{"formula": "L21 Fe2TiAl", "case": "(110)-oriented surface", "xc": "DFT-r2SCAN", "surface energy [J/m2]": 2.2}
{"formula": "VPd intermetallic", "sg": "#123", "xc": "DFT-PBEsol", "volume [Å³/atom]": 14}
{"formula": "Mg8AlSn7As16 (magnesium aluminum tin arsenide)", "sg": "#82", "xc": "DFT-r2SCAN", "energy of formation [eV/atom]": -0.4}
{"formula": "CaSmGa intermetallic", "sg": "#62", "xc": "DFT-r2SCAN", "volume [Å³/atom]": 27}
{"formula": "Pb16ZrTi7O32 (lead zirconium titanium oxide)", "sg": "#8", "xc": "r2SCANh", "theoretical band gap with spin-orbit coupling [eV]": 3.39, "density [g/cm³]": 7.02}
{"formula": "Y3Sc2Sb3 (yttrium scandium antimonide)", "sg": "#193", "xc": "DFT-r2SCAN", "net moment [μB/atom]": 0.2}
{"formula": "Cu2CoO5 (copper cobalt oxide)", "sg": "#15", "xc": "DFT-r2SCAN", "energy of formation [eV/atom]": -0.7}
{"formula": "SrMg4Ga2 intermetallic", "sg": "#65", "xc": "DFT-r2SCAN", "volume [Å³/atom]": 24}
{"formula": "Cu2CdGeSe3S", "sg": "#8", "case": "(001)-oriented surface", "xc": "r2SCAN+rVV10", "surface energy [J/m2]": 0.5}
{"formula": "LiTi2Ir3 intermetallic", "sg": "#164", "case": "(01-12)-oriented surface", "xc": "DFT-r2SCAN", "work function [eV]": 4.6}
{"formula": "Li16Tl15Zn16PdS32", "sg": "#1", "xc": "r2SCANh", "density [g/cm³]": 5.33, "energy above competing phases [meV/atom]": 56}
{"formula": "YCu2 intermetallic", "sg": "#74", "xc": "DFT-r2SCAN", "root-mean-square Fermi velocity [10⁵ m/s]": 4.64, "plasma frequency along a [eV]": 5.23, "plasma frequency along b [eV]": 3.47, "plasma frequency along c [eV]": 3.86}
{"formula": "Cu5Zn4Te3O18", "sg": "C2/c", "case": "neutral O vacancy, O-rich", "xc": "DFT-r2SCAN", "defect formation energy [eV]": 2.0}
{"formula": "YSb3Te6", "sg": "R3m", "xc": "r2SCAN+rVV10", "volume [Å³/atom]": 33}
{"formula": "In2GeSe", "sg": "I41/amd", "xc": "r2SCAN+rVV10", "energy of formation [eV/atom]": -0.2}
{"formula": "ZrTaN3 (zirconium tantalum nitride)", "sg": "#73", "xc": "DFT-r2SCAN", "density [g/cm³]": 8.49, "energy above competing phases [meV/atom]": -20, "cohesive energy [eV/atom]": 7.14}
{"formula": "SrCaYBiO6", "sg": "P21", "xc": "DFT-r2SCAN", "shear modulus [GPa]": 68, "Young's modulus [GPa]": 174}
{"formula": "C49 hafnium digermanide", "case": "(131)-oriented surface", "xc": "DFT-r2SCAN", "surface energy [J/m2]": 1.2}
{"formula": "β-Ta3Ge", "case": "(210)-oriented surface", "xc": "DFT-r2SCAN", "remark": "perhaps lowered by a distortion", "surface energy [J/m2]": 2.5}
{"formula": "Zr2CuSi2", "sg": "C2/m", "case": "(20-1) surface", "xc": "r2SCAN+rVV10", "surface energy [J/m2]": 2.3}
{"formula": "YAg3Cl6 (yttrium silver chloride)", "sg": "#148", "xc": "DFT-r2SCAN", "net moment [μB/atom]": 0.0}
{"formula": "ZrBeB (zirconium beryllium boride)", "sg": "#187", "xc": "DFT-r2SCAN", "bulk modulus [GPa]": 177}
{"formula": "LiZn2AlSe4 (lithium zinc aluminum selenide)", "sg": "#121", "xc": "r2SCAN+rVV10", "volume [Å³/atom]": 23}
{"formula": "perovskite HoVO3", "xc": "r2SCAN+rVV10", "energy of formation [eV/atom]": -3.4}